DFT results

1. rutile tin dioxide, In replacing Sn paired with N replacing O, charge state +3, C1 symmetry: RPBE at r²SCAN's lattice mean distance from N to 2 O neighbours (for the defect's N) 1.369 Å
2. HfO2 (Pca21), Mg on Hf's site next to N on O's site, charge +3, at a 3-fold site of O, C1 symmetry: DFT-r2SCAN mean distance from N to 2 O neighbours (for the defect's N) 1.266 Å, net spin moment 0 μB
3. cubic Sc2O3 (Ia-3), N on O's site next to a vacancy of Sc, charge +4, C1 symmetry: HSE06 at r²SCAN's lattice mean distance from N to 2 O neighbours (for the defect's N) 1.227 Å
4. ordered Hf0.5Zr0.5O2 (Pc, #7), N replacing O paired with Y replacing Zr, polar o-phase, alternating Hf/Zr (001) layers, q = +3, 3-coordinate O site, defect point group C1: HSE06 at r²SCAN's lattice mean distance from N to 2 O neighbours (for the defect's N) 1.330 Å